First-principles data

[PBEsol] BaHgSnSr (space group F-43m), Bi_{Sn} defect, sublattice concentration 1/8: substitution energy = -0.38 eV
[r²SCAN+rVV10] CaMgGe (space group Pnma), (100) surface, 11.1 Å film: specific surface energy = 1.01 J m-2